phonons alone in PBEsol, at 300 K gives PrPd₄Ag₅ in P4/mmm a mean free path of electrons at 300 K of 24.2 nm.
phonons alone in PBEsol, at 300 K gives YIrC₂ in Amm2 a mean free path of electrons at 300 K of 7.0 nm.
phonons alone in PBEsol, at 300 K gives HfPdGe in P6̄2m a mean free path of electrons at 300 K of 6.0 nm.
phonons alone in r2SCAN, at 300 K predicts that Hf2TcRh in Fm-3m has a mean free path of electrons at 300 K of 27.1 nm.
phonons alone in PBEsol, at 300 K predicts that PtCdIn in I4/mmm has a mean free path of electrons at 300 K of 14.1 nm.
phonons alone in PBEsol, at 300 K predicts that LuAuSi in P6̄m2 has a mean free path of electrons at 300 K of 23.3 nm.
phonons alone in PBEsol, at 300 K predicts that ThPt in Cmcm has a mean free path of electrons at 300 K of 8.6 nm.
phonons alone in PBEsol, at 300 K predicts that PaCoRuSi₂ in I4̄m2 has a mean free path of electrons at 300 K of 5.2 nm.
phonons alone in PBEsol, at 300 K gives ordered CaMg₀.₅Cd₀.₅ in Fm3̄m a mean free path of electrons at 300 K of 9.3 nm.
phonons alone in PBEsol, at 300 K predicts that Sc₃Zr₂S₄ in P3̄m1 has a mean free path of electrons at 300 K of 3.4 nm.
phonons alone in PBEsol, at 300 K gives NiPdZn2 in P4/mmm a mean free path of electrons at 300 K of 28.3 nm.
phonons alone in PBEsol, at 300 K gives Pd3Pb2Se2 in R-3m a mean free path of electrons at 300 K of 5.3 nm.
phonons alone in PBEsol, at 300 K gives ScTiB4 in P6/mmm a mean free path of electrons at 300 K of 18.4 nm.
phonons alone in PBEsol, at 300 K predicts that Y2Al2I in P63/mmc has a mean free path of electrons at 300 K of 9.0 nm.
phonons alone in PBEsol, at 300 K gives LiPd5P in P4/mmm a mean free path of electrons at 300 K of 11.3 nm.
phonons alone in PBEsol, at 300 K predicts that PdAg2Cd in I4/mmm has a mean free path of electrons at 300 K of 33.4 nm.
phonons alone in PBEsol, at 300 K gives ordered Mg₀.₅Cd₀.₅Pd in P4/mmm a mean free path of electrons at 300 K of 33.3 nm.
phonons alone in r2SCAN, at 300 K predicts that Zr5Sn3S in P63/mcm has a mean free path of electrons at 300 K of 7.1 nm.
phonons alone in PBEsol, at 300 K gives Na₃Tl₂ in R3̄m a mean free path of electrons at 300 K of 5.1 nm.
phonons alone in PBEsol, at 300 K predicts that LaCuGe₂ in Cmcm has a mean free path of electrons at 300 K of 8.5 nm.
phonons alone in r2SCAN, at 300 K predicts that Ti₂ReGa in Fm3̄m has a mean free path of electrons at 300 K of 8.2 nm.
phonons alone in PBEsol, at 300 K predicts that Zr₄RhCu in I422 has a mean free path of electrons at 300 K of 1.5 nm.
phonons alone in PBEsol, at 300 K predicts that Ti₂AsN in P6₃/mmc has a mean free path of electrons at 300 K of 9.5 nm.
phonons alone in PBEsol, at 300 K gives CuS in P3̄m1 a mean free path of electrons at 300 K of 6.1 nm.